Computed values

crystal & symmetry & case & method & remark & result \\
\hline
H impurity at the bcc W Σ7 (321)[$\bar{1}$11] symmetric tilt GB & - & most stable interstitial site, one solute atom per 0.94 nm² & r2SCAN meta-GGA & this method missed its lab check & segregation energy relative to an interstitial site in bulk W (negative = favorable segregation) -1.01 eV \\
third transition state in the aqueous cleavage of the Si-Si bond of SiH2(SiH3)-SiH3 (a cluster model of silicon) by F⁻ & - & 4 further explicit waters, etchant at 1 mol/L, associative path; at this point: 2 H transfers & ωB97M-V/SMD//B3LYP-D4 & - & charge of the central Si in Knizia's intrinsic atomic orbital scheme 0.90 e; IAO charge q(Si) of the leaving atom 0.01 e \\
HfF4(100) & - & ligand transfer F* + CH3COOH → CH3COO* + HF, which hands CH3COO to a top Hf atom (originally bonded to 6 F), 1.52 nm² cell & ωB97M-V//r2SCAN+rVV10 & r2SCAN+rVV10 missed its lab check on barriers & activation energy E$_a$, referenced to the adsorbed state 1.20 eV; transition state energy with respect to the separated reactants -0.72 eV; activation energy of the reverse reaction, measured from the adsorbed products 0.36 eV \\
wurtzite BeO & P6$_3$mc & interstitial H adjacent to interstitial H (H$_\text{i}$–H$_\text{i}$), charge 0, C3v symmetry, local vibrational mode: the 2nd highest of 3, mainly a rattling of the whole H2 molecule, 2-fold degenerate & r2SCAN meta-GGA & - & harmonic wavenumber 1495 cm^-1; harmonic LVM frequency ω after D substitution of both H atoms in the defect 1106 cm^-1 \\
Al(N(CH3)2)(CH3) adsorbed on Al-terminated Al3Ti(110) precovered with 8.6 C per nm² & - & 1.4 nm² cell & rev-vdW-DF2 & the surface itself rearranges; the layer rearranges into a lower form than its reference; the layer has a lower arrangement that the search missed; may include a further rebuilding of the surface & shortest adsorbate-surface Al-Al bond length 2.66 angstrom; closest Al(ads)–Ti(surf) contact 3.21 angstrom; closest N(ads)–Al(surf) contact 1.94 angstrom; length of the Al–C bond in the adsorbed state 1.99 angstrom; length of the Al–N bond in the adsorbed state 1.99 angstrom; longest carbon-nitrogen bond length in the adsorbate 1.48 angstrom \\
4H-SiC & P63mc & Cl on C's site next to vanadium (V, which isn't a vacancy) on Si's site, on the quasi-cubic site of C and the quasi-cubic site of Si, net spin 2 μB at charge +2 and 3 μB at charge +1 & HISS & the spin is unsure; such barriers missed their lab check, and real ones can be far lower & hole capture barrier from Marcus theory (initial charge state +1) 1.67 eV \\
V$_2$AlC & P6$_3$/mmc & vacancy-assisted W migration, on Al's site, paired with a vacancy of Al & r2SCAN meta-GGA & - & W magnetic moment at the saddle point 0 μB; saddle-point relaxation volume -0.2 Å³; nearest tungsten-vanadium distance at the transition state 2.47 angstrom; nearest tungsten-aluminum distance at the transition state 2.52 angstrom \\
the gas-phase dissociation Mn(NH2)(CO)3 → Mn(CO)3 + NH2 & - & - & CCSD(T)//ωB97X-D3(BJ) & not checked against measurements; some of this molecule's thresholds have a large triples correction; spin-contaminated & BDE(0 K) 3.83 eV \\